triclinic WTaY5O12 (P-1)
functional: DFT-r2SCAN
calculated band gap: 0.6 eV

tetragonal CdPbBr4 (I4_1/a)
functional: optB86b-vdW
volume: 32 A^3/atom

trigonal TaAl3Ba3Si2O14 (P321)
functional: DFT-HSE06
calculated min. direct gap: 6.26 eV
calculated fundamental gap including spin–orbit effects: 6.15 eV
volumetric mass density: 4.97 g/cm³
formation energy ΔEcp relative to the most competing phases: -8 meV/atom

rhombohedral Sc4LiNa2RbO8 (R3m)
functional: DFT-HSE06
volume: 12 A^3/atom

tetragonal CaLiB9 (P4/mmm)
functional: DD-r²SCANH
calculated band gap: 0.8 eV

tetragonal Ag39Te4 (P-42m)
functional: r²SCAN+rVV10
formation enthalpy: 0.0 eV atom⁻¹

orthorhombic Bi2Ta4Hf2Na (Amm2), (001) facet
functional: DFT-r2SCAN
specific surface energy: 0.4 J/m^2

monoclinic ReBa2CsO6 (P2_1/c)
functional: DFT-r2SCAN
rigidity modulus: 22 GPa
modulus of elasticity: 59 GPa

hexagonal Ta4CN3 (P6_3/mmc)
functional: DFT-r2SCAN
volumetric mass density: 14.84 g/cm³
cohesive energy: 7.80 eV atom⁻¹
density of states at the Fermi level: 0.361 per eV per atom

MgVOsIr (F-43m)
functional: DFT-r2SCAN
bulk modulus B: 243 GPa

trigonal InAg3F6 (P-31c)
functional: r²SCAN+rVV10
volume: 14 A^3/atom

orthorhombic PtSbTe (Pnma)
functional: a learned potential, on a structure that the potential relaxed and DFT didn't
mean atomic volume of the structure optimised with a machine-learned potential and not with DFT: 23.80 A^3/atom
formation energy from a machine-learning potential on its own relaxed structure without DFT relaxation: -0.394 eV atom⁻¹
MLIP energy above competing phases (MLIP-relaxed structure, no DFT relaxation): 91 meV/atom

monoclinic Mg24PN15 (C2)
functional: r²SCANh
calculated min. direct gap: 2.39 eV
volumetric mass density: 2.70 g/cm³

Ca4SiTe2 (I-42d)
functional: r²SCAN+rVV10
formation enthalpy: -1.3 eV atom⁻¹

trigonal WV2 (P-3m1), (02-21) facet
functional: DFT-r2SCAN
specific surface energy: 3.2 J/m^2

orthorhombic GaIr4Sc5 (Pmma)
functional: DFT-r2SCAN
rigidity modulus: 61 GPa
modulus of elasticity: 161 GPa